First-principles data

At the r²SCAN level, Pb2SmAl3O8 [Pn-3m] (remark: without LO-TO splitting) shows an ω_max(Γ) of 985 cm⁻¹. At the r²SCAN level, CaO (calcium oxide) [P6_3/mmc, no. 194] (at 600 K) shows a frequency at which the normalised accumulated lattice thermal conductivity reaches 50% of 106 cm⁻¹ and a frequency at which the normalised accumulated lattice thermal conductivity reaches 90% of 248 cm⁻¹. At the r²SCAN level, Ba2CrN3 [P-1, no. 2] shows an average Ba vibrational frequency ω_av of 97 cm⁻¹, an average Cr vibrational frequency ω_av of 380 cm⁻¹ and an average N vibrational frequency ω_av of 443 cm⁻¹. At the r²SCAN level, RbTmO2 [R-3m, no. 166] (at 300 K) shows a κ-weighted median phonon group velocity for transport along the most conductive direction of 1.9 km s⁻¹ and a median relaxation time τ of the heat carriers in the direction of maximum thermal conductivity of 9.1 ps.